DFT results

compound  space group  functional  calculated lowest direct bandgap [eV]
tetragonal PtWO₄  P4₂/m, no. 84  r2SCAN+U  1.16